Calculated properties

We ran HSE06 on an O atom (bonded to 3 Zr at 2.01 to 2.17 Å; 2.4 Å from the defect's centre; 1.5 Å into the amorphous ZrO2 from the interface) at an O vacancy (charge -1; spin moment 1 μB; 0.1 Å into the amorphous Al2O3 from the interface) in a stack of amorphous ZrO2 on amorphous Al2O3 (remark: one small model of the interface) and found that its intrinsic-atomic-orbital (IAO) charge of O (ground state) is -0.75 e. We ran HSE06 on an O atom (bonded to 1 S at 1.64 Å and 2 Hf at 2.10 to 2.29 Å; bonded to the added S; 1.7 Å into the amorphous HfO2 from the interface) at an O vacancy with added S (charge +2; 2.6 Å into the amorphous HfO2 from the interface) in a stack of amorphous HfO2 on amorphous In2O3 (remark: one small model of the interface; includes a wider rearrangement of the stack) and found that its intrinsic-atomic-orbital (IAO) charge of O (ground state) is -0.71 e. We ran HSE06 on an O atom (bonded to 1 Hf at 1.92 Å and 1 Zr at 1.97 Å with an angle of 118°; 2.6 Å from the defect's centre; 0.4 Å into the orthorhombic Hf0.5Zr0.5O2 from the interface) at an O vacancy (charge -2; 3.0 Å into the orthorhombic Hf0.5Zr0.5O2 from the interface) in a stack of orthorhombic Hf0.5Zr0.5O2(100)/amorphous SiO2 stack (remark: one small model of the interface; the alloy is an ordered stand-in) and found that its intrinsic-atomic-orbital (IAO) charge of O (ground state) is -0.70 e. We ran HSE06 on HSE06+D3(BJ) geometries on an O atom (bonded to 4 Hf at 2.11 to 2.34 Å; 2.4 Å from the defect's centre; 4.7 Å into the amorphous HfO2 from the interface) at an O vacancy (charge +2; 5.2 Å into the amorphous HfO2 from the interface) in a stack of amorphous HfO2 on single-layer WS2 (remark: one small model of the interface; includes a wider rearrangement of the stack) and found that its intrinsic-atomic-orbital (IAO) charge of O (ground state) is -0.80 e. When an added O atom (bonded to 1 O at 1.30 Å and 2 In at 2.43 to 2.49 Å; 2.7 Å into the amorphous InGaZnO4 from the interface) at interstitial O (charge +1; spin moment 1 μB; 2.7 Å into the amorphous InGaZnO4 from the interface) in a stack of non-crystalline SiO2 layer over a non-crystalline InGaZnO4 underlayer is calculated with HSE06 (remark: one small model of the interface; includes a wider rearrangement of the stack), the intrinsic-atomic-orbital (IAO) charge of O (ground state) is -0.19 e. We ran HSE06 on an O atom (bonded to 3 Al at 1.73 to 1.86 Å; 2.4 Å from the defect's centre; 3.4 Å into the amorphous Al2O3 from the interface at the N face (000-1) of GaN) at interstitial H (charge -1; 5.2 Å into the amorphous Al2O3 from the interface at the Ga face (0001) of GaN) in a stack of Al2O3 on GaN(0001) (remark: one small model of the interface; the glass has partly ordered; atoms move off their sites) and found that its intrinsic-atomic-orbital (IAO) charge of O (ground state) is -0.93 e. We ran HSE06 on an O atom (bonded to 1 H at 0.97 Å, 1 Si at 1.71 Å and 1 Ga at 2.00 Å; 1.7 Å from the defect's centre; 0.9 Å into the amorphous SiO2 from the interface) at a Ga dangling bond (backed by three N) with added H (charge +2; 0.3 Å into the amorphous SiO2 from the interface) in a stack of SiO2/GaN(1-100) interface (remark: one small model of the interface; the passivant doesn't stay bonded at the defect; a bond of the stack has broken; the defect has rebonded away from its first site) and found that its intrinsic-atomic-orbital (IAO) charge of O (ground state) is -0.72 e. When an O atom (bonded to 1 Ga at 1.83 Å, 1 Al at 1.86 Å and 1 Zn at 1.98 Å; 3.0 Å from the defect's centre; 0.8 Å into the amorphous InGaZnO4 from the interface) at a Ga vacancy with added 2 H (charge -1; 2.3 Å into the amorphous InGaZnO4 from the interface) in a stack of amorphous Al2O3 on amorphous InGaZnO4 is calculated with HSE06 (remark: one small model of the interface; includes a wider rearrangement of the stack; an unsure alignment; the passivant doesn't stay bonded at the defect), the intrinsic-atomic-orbital (IAO) charge of O (ground state) is -0.96 e.